Simulation summary

COS (R3m), at 0.5 GPa
functional: HSE06+D3
calculated bandgap: 6.05 eV

LiAlSiGeO6 (P2), +0.5% biaxial strain in the (010) plane
functional: evGW0@r²SCAN
calculated bandgap: 7.91 eV

BaLuCuFeO5 (P4mm), +0.75% uniaxial strain along [110]
functional: HSE06 hybrid DFT
remark: not the ground state
calculated bandgap: 0.00 eV

FeCo2Rh (Pmm2)
functional: PBEsol+DMFT
remark: not the ground state
calculated bandgap: 0.00 eV

Zr6InBi (Pm-3)
functional: HSE06 hybrid DFT
calculated bandgap: 0.00 eV

Sr2HgPBi (P2_1/m)
functional: HISS
calculated bandgap: 0.38 eV

B2 CoGa (Pm-3m), +2.4% uniaxial strain along [001]
functional: HSE06 hybrid DFT
calculated bandgap: 0.00 eV

NiAs-type BaO (P6_3/mmc), at 8 GPa
functional: HSE06 hybrid DFT
calculated bandgap: 3.78 eV
measured: BaO (rocksalt, Fm-3m) at ambient pressure: band gap = 4.0 eV